According to HISS, a neutral vacant tin site (Va_Sn) (6-fold site) in a sheet of Sn2S3 (supercell size: 30 atoms) (remark: doubtful) has an electron affinity of 4.21 eV.
At the DFT-PBEsol level, the rhombohedral Cd5Se3Te2 (010) surface (space group R3m) (film 8.8 angstroms in thickness) shows an electron affinity of 4.19 eV.
According to DFT-r2SCAN, the trigonal SnSi3C2Ge2 (11-20) surface (space group P3m1) (film 3.6 angstroms in thickness) has an electron affinity of 3.97 eV.
According to DFT (LDA), the monoclinic MgSnGe2O6 (001) surface (space group C2/c) (film 5.4 angstroms in thickness) has an electron affinity of 3.26 eV.
At the HSE12 level, the rhombohedral Tl2MnSnCl6 (11-20) surface (space group R-3) (film 11.1 angstroms in thickness) (remark: not the ground state) shows an electron affinity of 2.82 eV.
At the DFT (LDA) level, the monoclinic Rb2CdZn2S4 (010) surface (space group C2/m) (film 3.9 angstroms in thickness) shows an electron affinity of 1.90 eV.
At the DFT-r2SCAN level, the orthorhombic ZnV2O6 (110) surface (space group Amm2) (film 5.6 angstroms in thickness) shows an electron affinity of 5.64 eV.
At the r2SCAN+rVV10+SOC level, the monoclinic Y2Cu2O5 (010) surface (space group C2/m) (film 7.8 angstroms in thickness) shows an electron affinity of 4.28 eV.
At the DFT (LDA) level, the β-KBH4 (001) surface (film 16.3 angstroms in thickness) shows an electron affinity of 1.31 eV.
At the DFT-HSE06 level, the cubic CsBaIrH6 (110) surface (space group F-43m) (film 5.8 angstroms in thickness) shows an electron affinity of 1.02 eV.
According to DFT-PBEsol, the monoclinic Pb4SnSSe4 (010) surface (space group C2/m) (film 4.3 angstroms in thickness) has an electron affinity of 3.31 eV.
At the DFT-PBEsol level, the monoclinic SrV3O8 (110) surface (space group C2/m) (film 9.3 angstroms in thickness) shows an electron affinity of 4.62 eV.